{"formula": "reaction Ti(N(CH3)2)4(g) + 3 Al(CH3)3(g) → Al3Ti(s) + 4 CH3NCH2(g) + 5/2 C2H6(g) + 4 CH4(g)", "xc": "ωB97M-V with measured sublimation enthalpies and rev-vdW-DF2's formation energy of the solid", "remark": "this method missed its lab check", "ΔHr at 298 K [eV]": 0.52}
{"formula": "balanced reaction MoBr4(g) + 2 CH3OH(g) ⟶ Mo(s) + 4 HBr(g) + 2 HCHO(g)", "xc": "CCSD(T) with measured sublimation enthalpies", "ΔHr at 298 K [eV]": 1.76}
{"formula": "the reaction Co(Me-amd)2(g) → Co(s) + 2 CH3NCNCH3(g) + C2H4(g) + H2(g)", "case": "Me-amd: N,N'-dimethylacetamidinate", "xc": "ωB97M-V with measured sublimation enthalpies", "remark": "this method missed its lab check", "ΔHr at 298 K [eV]": 2.41}
{"formula": "reaction Pt(PF3)4(g) + 2 SiH3Cl(g) → PtSi(s) + 4 PF3(g) + SiCl2(g) + 3 H2(g)", "xc": "ωB97M(2) with measured sublimation enthalpies and rev-vdW-DF2's formation energy of the solid", "remark": "the same calculation in ωB97M-V missed its lab check", "ΔHr at 298 K [eV]": 1.88}
{"formula": "reaction Co(tmeda)Cl2(g) + 6 SiH3Cl(g) → CoSi2(s) + tmeda(g) + 4 SiCl2(g) + 9 H2(g)", "case": "tmeda: tetramethylethylenediamine", "xc": "ωB97M-V with measured sublimation enthalpies and rev-vdW-DF2's formation energy of the solid", "remark": "this method missed its lab check", "ΔHr at 298 K [eV]": 3.61}
{"formula": "reaction Ru(cod)(CO)3(g) + 2 CH3CH2OH(g) → Ru(s) + 2 CH3CHO(g) + 4 C2H4(g) + 3 CO(g)", "case": "cod: 1,5-cyclooctadiene", "xc": "ωB97M(2) with measured sublimation enthalpies", "remark": "the same calculation in ωB97M-V missed its lab check", "ΔHr at 298 K [eV]": 4.65}
{"formula": "the reaction 2/3 Ru3(CO)12(g) + 3/2 Si2H6(g) → Ru2Si3(s) + 8 CO(g) + 9/2 H2(g)", "xc": "ωB97M-V with measured sublimation enthalpies and rev-vdW-DF2's formation energy of the solid", "remark": "this method missed its lab check", "ΔHr at 298 K [eV]": -0.97}
{"formula": "the reaction Ir(C2H4)2Cp(g) + 1/2 H2(g) → Ir(s) + CpH(g) + 2 C2H4(g)", "xc": "CCSD(T) with measured sublimation enthalpies", "ΔHr at 298 K [eV]": 0.28}
{"formula": "the reaction Rh(C2H4)2Cp(g) + Al(CH3)3(g) + 20/17 H2(g) → RhAl(s) + 19/17 CpH(g) + 2 C2H4(g) + 41/17 CH4(g)", "xc": "ωB97M(2) with measured sublimation enthalpies and rev-vdW-DF2's formation energy of the solid", "remark": "the same calculation in ωB97M-V missed its lab check", "ΔHr at 298 K [eV]": -2.75}
{"formula": "the reaction AlI3(g) + 1/4 [CuCl]4(g) → Cu(s) + AlClI2(g) + 1/2 I2(g)", "xc": "ωB97M(2) with measured sublimation enthalpies", "remark": "the same calculation in ωB97M-V missed its lab check", "ΔHr at 298 K [eV]": 0.25}
{"formula": "reaction Ti(N(CH3)2)3Cp(g) + 2 SiH4(g) → TiSi2(s) + 3 CH3NCH2(g) + 5/2 C2H4(g) + 3 H2(g)", "xc": "ωB97M(2) with measured sublimation enthalpies and rev-vdW-DF2's formation energy of the solid", "remark": "the same calculation in ωB97M-V missed its lab check", "ΔHr at 298 K [eV]": 3.32}
{"formula": "reaction Rh(CH2CHCHCH2)Cp(g) + 47/4 O2(g) → Rh(s) + 9 CO2(g) + 11/2 H2O(g)", "xc": "ωB97M-V with measured sublimation enthalpies", "remark": "this method missed its lab check", "ΔHr at 298 K [eV]": -52.35}
{"formula": "reaction Al(CH3)3(g) + RuO4(g) → RuAl(s) + 3/2 C2H6(g) + 2 O2(g)", "xc": "CCSD(T) with measured sublimation enthalpies and rev-vdW-DF2's formation energy of the solid", "ΔHr at 298 K [eV]": 0.19}
{"formula": "reaction 3/2 [RhCl(CO)2]2(g) + 11/2 SiH3N(CH3)2(g) → Rh3Si4(s) + 11/2 CH3NCH2(g) + 3/2 SiCl2(g) + 6 CO(g) + 11 H2(g)", "xc": "ωB97M(2) with measured sublimation enthalpies and rev-vdW-DF2's formation energy of the solid", "remark": "the same calculation in ωB97M-V missed its lab check", "ΔHr at 298 K [eV]": 5.40}
{"formula": "the reaction Ni(EtCp)2(g) + 2 SiH4(g) → NiSi2(s) + 2 EtCpH(g) + 3 H2(g)", "case": "EtCpH: 1-ethylcyclopentadiene", "xc": "ωB97M-V with measured sublimation enthalpies and rev-vdW-DF2's formation energy of the solid", "remark": "this method missed its lab check", "ΔHr at 298 K [eV]": -2.13}
{"formula": "the reaction Co(acac)2(g) + SiCl4(g) + 3 H2(g) → CoSi(s) + 2 CH2CCHCCH(g) + 4 HCl(g) + 4 H2O(g)", "case": "acac: acetylacetonate", "xc": "ωB97M(2) with measured sublimation enthalpies and rev-vdW-DF2's formation energy of the solid", "remark": "the same calculation in ωB97M-V missed its lab check", "ΔHr at 298 K [eV]": 9.04}
{"formula": "reaction 3 Mo(CO)6(g) + 2 SiH2I2(g) → Mo3Si(s) + SiI4(g) + 18 CO(g) + 2 H2(g)", "xc": "ωB97M(2) with measured sublimation enthalpies and rev-vdW-DF2's formation energy of the solid", "remark": "the same calculation in ωB97M-V missed its lab check", "ΔHr at 298 K [eV]": 7.73}
{"formula": "the reaction Ni(Me-amd)2(g) + 2 Al(CH3)3(g) → Ni(s) + 2 Al(Me-amd)(CH3)2(g) + 1/3 C2H2(g) + 4/3 CH4(g)", "case": "Me-amd: N,N'-dimethylacetamidinate", "xc": "ωB97M(2) with measured sublimation enthalpies", "remark": "the same calculation in ωB97M-V missed its lab check", "ΔHr at 298 K [eV]": -3.20}
{"formula": "reaction WCl5(gas) + 9/4 Si2H6(gas) ⟶ WSi2(solid) + 5/2 SiCl2(gas) + 27/4 H2(gas)", "xc": "ωB97M-V with measured sublimation enthalpies and rev-vdW-DF2's formation energy of the solid", "remark": "this method missed its lab check", "ΔHr at 298 K [eV]": -2.32}
{"formula": "reaction Ni(CO)4(g) + SiH3N(CH3)2(g) → NiSi(s) + CH3NCH2(g) + 4 CO(g) + 2 H2(g)", "xc": "ωB97M(2) with measured sublimation enthalpies and rev-vdW-DF2's formation energy of the solid", "remark": "the same calculation in ωB97M-V missed its lab check", "ΔHr at 298 K [eV]": 4.23}
{"formula": "heterogeneous reaction Mo(CO)6(gas) + 2 SiHCl3(gas) + 2 H2(gas) → MoSi2(solid) + 6 CO(gas) + 6 HCl(gas)", "xc": "ωB97M-V with measured sublimation enthalpies and rev-vdW-DF2's formation energy of the solid", "remark": "this method missed its lab check", "ΔHr at 298 K [eV]": 5.32}
{"formula": "reaction Cu(acac)2(g) + 28/9 Al(CH3)3(g) → CuAl2(s) + 10/9 Al(acac)(CH3)2(g) + 8/9 CH2CCHCCH(g) + 16/9 CO(g) + 4/3 H2(g) + 16/3 CH4(g)", "case": "acac: acetylacetonate", "xc": "ωB97M-V with measured sublimation enthalpies and rev-vdW-DF2's formation energy of the solid", "remark": "this method missed its lab check", "ΔHr at 298 K [eV]": -0.45}
{"formula": "reaction 3 Al(CH3)3(g) + 1/2 [ScBr3]2(g) → Al3Sc(s) + 3 C2H6(g) + 3 CH3Br(g)", "xc": "ωB97M(2) with measured sublimation enthalpies and rev-vdW-DF2's formation energy of the solid", "remark": "the same calculation in ωB97M-V missed its lab check", "ΔHr at 298 K [eV]": 2.66}
{"formula": "reaction Ta(N(CH3)2)5(g) + 3 Al(C2H5)3(g) → Al3Ta(s) + 5 CH3NCH2(g) + 9/2 C2H4(g) + 9/2 C2H6(g) + 5/2 H2(g)", "xc": "ωB97M(2) with measured sublimation enthalpies and rev-vdW-DF2's formation energy of the solid", "remark": "the same calculation in ωB97M-V missed its lab check", "ΔHr at 298 K [eV]": 6.22}
{"formula": "reaction 2 NiCp(NO)(g) + SiCl4(g) + 8 H2(g) → Ni2Si(s) + 2 CpH(g) + 4 HCl(g) + 2 NH3(g) + 2 H2O(g)", "xc": "ωB97M(2) with measured sublimation enthalpies and rev-vdW-DF2's formation energy of the solid", "remark": "the same calculation in ωB97M-V missed its lab check", "ΔHr at 298 K [eV]": -4.02}
{"formula": "the reaction Ti(N(CH3)2)2Cl2(g) + 4 Al(CH3)2Cl(g) + 3/2 H2(g) → TiAl(s) + 3 Al(CH3)Cl2(g) + 2 CH3NCH2(g) + 5 CH4(g)", "xc": "CCSD(T) with measured sublimation enthalpies and rev-vdW-DF2's formation energy of the solid", "ΔHr at 298 K [eV]": -0.04}